Computed values

| formula | symmetry | case | method | remark | result | experimental value |
|---|---|---|---|---|---|---|
| Cr2Mn3Al | P4/mmm | at 5 GPa | hybrid DFT (HSE06) | - | calculated band gap 0.00 eV | - |
| tetragonal SrCa₂Au₃ | P4/mmm | - | PET-OMAD-S (machine-learned potential) | without LO-TO splitting | ω_max(Γ) 197 cm⁻¹ | - |
| trigonal ZnWF₆ | P312 | - | r2SCAN+rVV10 | doubtful: a missing or small moment may come from starting with too little spin, or none | DOS within ~0.2 eV of E_F 1.641 states/eV per atom | - |
| L21 TaFe₂Al | - | +2.4% biaxial strain in (110), no Poisson relaxation | DFT (r2SCAN) | - | average distance from each atom to its closest neighbor 2.560 Å; minimum first-shell coordination distance d_min of Ta 2.562 Å; largest Ta–ligand distance in the first coordination shell 2.600 Å | - |
| Ca2PtAu | Fm-3m | - | DFT-LDA | - | atomic volume 20.5 Å3/atom | - |
| hexagonal IrB₂ | P6₃/mmc | - | DFT (r2SCAN) | - | formation energy per atom -0.06 eV per atom | - |
| tetragonal Nb₂IrPt₅ | I4/mmm | - | DFT (r2SCAN) | - | DOS within ~0.2 eV of E_F 0.910 states/eV per atom | - |
| orthorhombic Ca₂Co₄B₄ON | Cmmm | uniaxially strained by -2.4% along [100] | DFT (r2SCAN) | - | largest O–ligand distance in the first coordination shell 1.567 Å; average transverse strain 0.507 % | - |
| CoCuZnAl | Cmm2 | - | DFT (PBEsol) | doubtful: it relaxed to a cell whose proportions differ from the given one's by over 8% | DOS within ~0.4 eV of E_F 0.454 states/eV per atom; spin polarisation in the vicinity of the Fermi level 1.41 %; ω_max(Γ) of the simulation cell 356.6 cm⁻¹; maximum spin magnetic moment on a single atom 0.097 μB | - |
| orthorhombic MnAlF₅ | Immm | biaxially strained by +2.4% in the (100) plane | hybrid DFT (HSE06) | - | lattice constant a 3.560 Å; b lattice parameter 6.457 Å; c-axis lattice parameter 7.775 Å; crystal density 3.287 g/cm^3; average distance from each atom to its closest neighbor 1.852 Å; minimum first-shell coordination distance d_min of F 1.780 Å | unstrained MnAlF5 (Ama2): density = 3.52 g/cm³ (pycnometry) |
| rhombohedral NbRu₃ | R-3m | - | r2SCAN-L | - | DOS within ~0.4 eV of E_F 1.152 states/eV per atom | - |
| Nb3Au | Pm-3n | - | r2SCAN+SOC | - | DOS within ~0.2 eV of E_F 1.390 states/eV per atom | - |
| ThSi2-type YSi2 | I41/amd | -3% uniaxial strain along [100] | DFT (r2SCAN) | doubtful | strain energy 2.621 meV per atom | - |
| monoclinic InAl₃AsSb₃ | Cm | biaxially strained by +1% in the (001) plane | hybrid DFT (HSE06) | - | atomic volume 29.2 Å3/atom | - |
| rhombohedral LuZrPSe | R3m | in the unit cell of ScZrPSe | DFT (r2SCAN) | - | room-temperature resistivity 47.8 micro-ohm cm | - |
| tetragonal Ba₂MnZn₂P₂O₂ | I4/mmm | - | DFT (PBEsol) | - | magnetization M 0.50 μ_B/atom | - |
| monoclinic Al₃PAsSb | Cm | - | DFT (r2SCAN) | - | crystal density 3.541 g/cm^3; average distance from each atom to its closest neighbor 2.445 Å; lattice constant a 21.21 Å; b lattice parameter 4.084 Å; c-axis lattice parameter 7.085 Å; angle β between the conventional lattice vectors a and c 109.4 ° | - |
| rhombohedral Al₇P₃As₃Sb | R3m | - | PET-MAD-S 1.6 (machine-learned potential) | - | bulk modulus 69 GPa | - |
| tetragonal Ta₂Si | I4/mcm | uniaxially strained by -1.2% along [100] | DFT (r2SCAN) | - | c-axis lattice parameter 5.061 Å; crystal density 13.54 g/cm^3; average distance from each atom to its closest neighbor 2.593 Å; minimum first-shell coordination distance d_min of Si 2.531 Å; largest Si–ligand distance in the first coordination shell 2.627 Å; average transverse strain 0.399 % | unstrained Ta2Si (Al2Cu type, tetragonal, I4/mcm): a = 6.157, c = 5.039 Å; unstrained Ta2Si (tetragonal, I4/mcm): density = 13.54 g/cm³ (theoretical density) |
| tetragonal LaLuCu₂O₂Se₂ | P4mm | uniaxially strained by -1.6% along [100] | hybrid DFT (HSE06) | - | calculated lowest direct bandgap 2.124 eV | - |
| Cu2InBS4 | I-4 | - | DFT (PBEsol) | - | formation energy per atom -0.45 eV per atom | - |
| monoclinic NbNi₄Ga | C2/m | +2% biaxial strain in (010), no Poisson relaxation | DFT (r2SCAN) | - | lowest zone-centre optic mode frequency (negative when imaginary) 103.3 cm⁻¹ | - |
| trigonal Mg₂Hg₂SSe₃ | P3m1 | - | GLLB-SC | - | electron band mass 0.10 m0 | - |
| rhombohedral SrCaF₂ | R-3m | - | vdW-DF3-opt2 | without LO-TO splitting | ω_max(Γ) 314 cm⁻¹ | - |
| RhAl3 | Pmmn | - | MS-B86bl | doubtful: it includes the strain energy of another functional's geometry | formation energy per atom -0.61 eV per atom | - |
| monoclinic Sr₂Ga₂Al₂TeS₇ | Cm | uniaxially strained by +1.2% along [100] | DFT (r2SCAN) | - | strain energy 0.534 meV per atom; uniaxial stress (+ tensile, − compressive) 0.565 GPa | - |
| trigonal MnNiPdO₆ | P312 | - | rVV10 | - | magnetization M 0.33 μ_B/atom | - |
| K2AgF5 | P4/mmm | - | DFT-LDA | - | calculated band gap 0.00 eV | - |
| orthorhombic Sc₃Bi₂S | Immm | - | TPSS | - | DOS within ~0.2 eV of E_F 0.432 states/eV per atom | - |
| monoclinic KSnH | P2₁/m | - | DFT (PBEsol) | without LO-TO splitting | ω_max(Γ) 1464 cm⁻¹ | - |
| cubic SrAg₂In | F-43m | - | rSCAN | - | atomic volume 24.2 Å3/atom | - |
| tetragonal In₄Co | I4/m | in the unit cell of Mg₄Co | hybrid DFT (HSE06) | - | DOS within ~0.2 eV of E_F 0.529 states/eV per atom | - |